{"compound": "RbCoTiSe3", "space_group": "P21/m", "method": "r²SCAN shifted to the HSE06 gap", "refractive index extrapolated to infinite wavelength": 3.18, "electronic contribution to the dielectric constant": 10.1, "real refractive index (589 nm)": 3.09, "long-wavelength birefringence": 1.063, "refractive-index anisotropy at 589 nm": 0.619, "direct optical absorption onset E_onset at 1 μm⁻¹ [eV]": 0.94}
{"compound": "orthorhombic YIrB₄", "space_group": "#55", "method": "r2SCAN", "formation energy from the elements [eV per atom]": -0.7}
{"compound": "orthorhombic Cd(NH₂)I", "space_group": "#51", "method": "r²SCAN+rVV10 shifted to the HSE06 gap", "direct optical absorption onset E_onset at 1 μm⁻¹ [eV]": 4.24, "calculated onset–gap separation (E_onset − E_gap) [eV]": 0.82, "direct optical absorption onset E_onset at 10 μm⁻¹ [eV]": 4.83, "α at 589 nm (direct transitions only) [per μm]": 0.00, "theoretical maximum power conversion efficiency of a 0.5 μm thick solar cell from direct absorption [%]": 0.1}
{"compound": "tetragonal BaMgSbF", "space_group": "#129", "method": "r²SCAN+rVV10", "number of electrons in occupied 5p states per Ba atom": 6.0, "DOS-weighted average of E − E_VBM over occupied Ba 5p states [eV]": -13.05, "number of electrons in occupied 5s states per Sb atom": 1.8, "DOS-weighted average of E − E_VBM over occupied Sb 5s states [eV]": -8.50, "number of electrons in occupied 5p states per Sb atom": 4.9, "DOS-weighted average of E − E_VBM over occupied Sb 5p states [eV]": -1.50}